Simulation summary

Q: What does HSE06-D3(BJ)//r2SCAN+rVV10 give for the reaction SiH4(g) → SiH3* + H* (dissociative adsorption; SiH3 goes to the N atom and H to the Ga atom) at two top atoms that face each other across a trough (bare Ga and bare N) on clean (10-10) surface of GaN (cell cross-section 1.32 nm² parallel to the surface) (remark: not checked against measurements)?
A: The adsorption energy before reaction (negative if bound) is -0.57 eV and the reaction energy (from the separated reactants to the product) is -2.00 eV.

Q: What does rev-vdW-DF2//r2SCAN+rVV10 give for the reaction Zn(C2H5)2(g) → ZnC2H5* + C2H5* (dissociative adsorption; ZnC2H5 goes to the As atom and C2H5 to the Al atom) at two bonded surface atoms (bare Al and bare As) on pristine AlAs(110) (calculated in a cell of 1.36 square nanometers) (remark: not checked against measurements)?
A: The adsorption energy before reaction (negative if bound) is -1.01 eV and the reaction energy (from the separated reactants to the product) is -1.58 eV.

Task: estimate the HSE06-D3(BJ)//r2SCAN+rVV10 result for the reaction GeH3SiH3(g) → GeH3* + SiH3* (dissociative adsorption) at neighbouring atoms of two dimers in one row (bare Si and bare Si) on Si(001)-(2×1) with all other surface sites capped by H (cell cross-section 2.36 nm² parallel to the surface) (remark: not checked against measurements).
Answer: adsorption energy before reaction (negative if bound) -0.63 eV and reaction energy (from the separated reactants to the product, at the best site found) -2.99 eV

Q: What does RPBE//r2SCAN+rVV10 give for the reaction Si2H6(g) → SiH3* + SiH3* (dissociative adsorption) at two neighbouring top atoms (bare C and bare C) on 4H-polytype SiC(000-1) otherwise covered by H (cell cross-section 0.98 nm² parallel to the surface) (remark: not checked against measurements)?
A: The adsorption energy before reaction (negative if bound) is 0.28 eV and the reaction energy (from the separated reactants to the product) is -3.21 eV.

Q: What does HSE06-D3(BJ)//r2SCAN+rVV10 give for the reaction O-H* + TiCl4 → O-TiCl3* + HCl (first ligand exchange) on hydroxylated MgO(111), with 13.1 bridging OH per nm² (0.91 nm² cell) (remark: not checked against measurements)?
A: The adsorption energy before reaction (negative if bound) is -1.79 eV, the reaction energy (from the separated reactants to the separated products) is -2.05 eV, the reaction energy (from the separated reactants to the adsorbed products, before desorption) is -2.55 eV and the desorption energy of the gaseous product is 0.50 eV.

Q: What does r2SCAN+rVV10 give for the reaction AsH3(g) → AsH2* + H* (dissociative adsorption; AsH2 goes to the Ga atom and H to the P atom) at two bonded surface atoms (bare Ga and bare P) on clean (110) surface of GaAs (cell cross-section 1.35 nm² parallel to the surface) (remark: not checked against measurements)?
A: The adsorption energy before reaction (negative if bound) is -0.67 eV, the reaction energy (from the separated reactants to the product) is 0.21 eV and the reaction energy (from the separated reactants to the product, at the best site found) is -1.11 eV.

Task: estimate the ωB97M-V//r2SCAN+rVV10 result for the ligand transfer F* + B(CH3)3 → CH3* + BF(CH3)2, which hands CH3 to a top Zr atom (originally bonded to 5 F and 3 O) on fluorinated (-111)-oriented slab of monoclinic ZrO₂ with 18.0 × 10¹⁴ fluorine atoms per cm² (simulation cell with a 1.33 nm² cross-section parallel to the surface) (remark: not checked against measurements; the starting site has a lower form; the surface is metastable, as it has a lower form).
Answer: adsorption energy before reaction (negative if bound) -0.43 eV, reaction energy (from the separated reactants to the separated products) 0.68 eV, reaction energy (from the separated reactants to the adsorbed products, before desorption) 0.50 eV and desorption energy of the gaseous product 0.19 eV

Task: estimate the RPBE//r2SCAN+rVV10 result for the etch step (*Ge)Ge(OH)3 + HF(g) → *GeH + GeF(OH)3(g) (HF breaking the last Ge-Ge back bond; once the site has reacted with 2 H2O) on Ge(100)-(2×1):H with one H per dimer atom (computational cell spanning 1.28 nm² in the surface plane) (remark: not checked against measurements).
Answer: adsorption energy before reaction (negative if bound) -0.27 eV

Q: What does RPBE//r2SCAN+rVV10 give for the ligand transfer F* + GeCl4 → Cl* + GeFCl3, which hands Cl to a top Sc atom (originally bonded to 5 F) on ScF₃(100), fivefold site (simulation cell with a 1.62 nm² cross-section parallel to the surface) (remark: not checked against measurements)?
A: The adsorption energy before reaction (negative if bound) is 0.88 eV, the reaction energy (from the separated reactants to the separated products) is 0.42 eV, the reaction energy (from the separated reactants to the adsorbed products, before desorption) is 0.68 eV and the desorption energy of the gaseous product is -0.26 eV.

Q: What does RPBE//r2SCAN+rVV10 give for the reaction H2(g) + Cl* → H* + HCl(g) (exchange with a surface group; the molecule's H atom bonds to the surface group's Cl atom, and the rest of the molecule stays on the surface) at a surface In atom on otherwise clean InN(10-10) (a neighbouring N bears H, 1.61 nm² cell) (remark: not checked against measurements)?
A: The adsorption energy before reaction (negative if bound) is 0.11 eV, the reaction energy (from the separated reactants to the separated products) is 1.05 eV, the reaction energy (from the separated reactants to the adsorbed products, before desorption) is 0.99 eV and the desorption energy of the gaseous product is 0.06 eV.

Q: What does r2SCAN+rVV10 give for the ligand transfer F* + Zn(C2H5)2 → C2H5* + ZnF(C2H5), which hands C2H5 to a top Al atom (originally bonded to 2 O and 2 F) on fluorinated α-Al2O3(0001), with 10.2 F per nm² (1.37 nm² cell) (remark: not checked against measurements; the starting site has a lower form)?
A: The adsorption energy before reaction (negative if bound) is -0.81 eV, the reaction energy (from the separated reactants to the separated products) is 0.44 eV, the reaction energy (from the separated reactants to the adsorbed products, before desorption) is -0.79 eV and the desorption energy of the gaseous product is 1.23 eV.

Q: What does rev-vdW-DF2//r2SCAN+rVV10 give for the etch step (*N)2SiCl2 + HCl(g) → (*N)SiCl3 + *NH (HCl breaking the Si-N back bond; once the site has reacted with 1 HCl; the site also has a dative bond to *NH2) on (0001) surface of β-Si₃N₄ terminated by Cl (6.0 nm⁻²) and NH (6.0 nm⁻²) (computational cell spanning 1.50 nm² in the surface plane) (remark: not checked against measurements)?
A: The adsorption energy before reaction (negative if bound) is -0.10 eV.